r²SCAN predicts that Sc<sub>2</sub>InN<sub>3</sub> (scandium indium nitride) (I4/mmm) has a unit-cell parameter a of 3.223 Å, a lattice parameter c of 13.75 Å, a mass per unit volume of 5.738 g cm⁻³, a mean nearest-neighbour distance of 2.237 Å, a shortest Sc nearest-neighbour distance of 2.216 Å and a d<sub>max</sub> from Sc to its first coordination shell of 2.308 Å.

PBE gives Ta<sub>4</sub>Nb<sub>3</sub>C<sub>7</sub> (tantalum niobium carbide) (R-3m) (+2% isotropic strain within the (0001) plane) a unit-cell parameter a of 3.231 Å, a lattice parameter c of 53.55 Å, a mass per unit volume of 11.18 g cm⁻³, a mean nearest-neighbour distance of 2.252 Å, a shortest Nb nearest-neighbour distance of 2.259 Å and a d<sub>max</sub> from Nb to its first coordination shell of 2.272 Å.

PBEsol gives ordered PbS<sub>0.5</sub>Te<sub>0.5</sub> (C2/m) ([001] axis strained uniaxially by +1.5%) a harmonic mean of the directional hole effective masses of 0.122 m_e, an E<sub>strain</sub> of 1.094 meV atom⁻¹ and a uniaxial stress (tension positive) of 0.813 GPa.

PBE gives Cs<sub>4</sub>BiVCl<sub>12</sub> (cesium bismuth vanadium chloride) (R-3m) a net magnetic moment μ of 0.0 Bohr magnetons per atom.

SevenNet-0 (machine-learned potential) gives the Ti-Mo compound TiMo (Cmmm) a volume per atom of 16 Å³/atom.

r2SCAN+D3(BJ) gives Ge<sub>3</sub>C (P3m1) a volume per atom of 17 Å³/atom.

PBE+D3 predicts that orthorhombic SiS2 (Ibam) (-1.5% uniaxial strain along [010]) has a harmonic mean of the directional hole effective masses of 1.570 m_e, an E<sub>strain</sub> of 0.131 meV atom⁻¹ and a uniaxial stress (tension positive) of -0.105 GPa.

r²SCAN gives Ge<sub>2</sub>As<sub>2</sub>S<sub>2</sub>Te<sub>3</sub> (Cm) (remark: doubtful: the gap is so narrow that the bands may be inverted) an effective mass of electrons of 0.12 m_e.

LDA gives KLiTe (potassium lithium telluride) (P4/nmm) (+3% isotropic strain within the (001) plane) (remark: doubtful) a harmonic mean of the directional hole effective masses of 0.596 m_e.

rVV10 gives Al6N5As (R32) a harmonic mean of the directional hole effective masses of 0.299 m_e.

LDA gives Ga4AlIn3Sb8 (R3m) a calculated band gap of 0.0 eV.

PET-MAD-S 1.6 (machine-learned potential) gives InGa<sub>2</sub>YN<sub>4</sub> (indium gallium yttrium nitride) (P3m1) a volume per atom of 14 Å³/atom.